Simulation summary

Si vacancy defect near the (001) Si/Si2N2O interface, Δz = 9.0 Å into Si from interface 2, site with coordination 4 (all Si) by hybrid DFT (HSE06) (remark: one site in one model; the defect moves or rebonds away from this site) → total spin magnetic moment (q = -2) 0.00 μB, d_min(Si–Si) across the vacancy, q = -2 2.48 Å
hexagonal titanium aluminum nitride (Ti2AlN) (P63/mmc), vacancy-mediated migration of Sc, substitutional on the Al site, paired with V_Al by PBEsol on r2SCAN geometries (remark: the same calculation in r2SCAN missed its lab check; an upper bound; diffusion in real samples may be far faster) → equilibrium-vacancy diffusion activation energy with μ_Al set to bulk Al 3.95 eV
o-hafnium dioxide (Pca21), Y–Al defect pair (YHf–AlHf), charge -1, spin 1/2, about C1 symmetry, nucleus: Al with 6 O at 1.90 to 2.04 Å, part of the defect, 1.9 Å from the atom with the most spin by hybrid DFT (HSE06) (remark: this charge is never the stable one; the electron may be partly the host's own; the isotropic part lacks core polarization) → smallest-magnitude principal component of A(²⁷Al) -28.5 MHz, ²⁷Al principal hyperfine constant A_ii (middle in magnitude) -31.0 MHz, aluminum-27 A-tensor principal value with the largest magnitude -31.5 MHz
bare silicon (001) surface with a 2×1 reconstruction, band of the bend of GeH bonded to Ge and two Si (2 modes per cell) at the reacting site after the step SiH2Cl2(g) → SiHCl2* + H* (at the two atoms of one dimer (bare Ge and bare Ge)), lateral cell size 2.4 nm² by r2SCAN+rVV10 (remark: not checked against measurements; the product may have lower forms) → infrared intensity I_⊥ (per cell, field perpendicular to the surface plane) 0.2 km/mol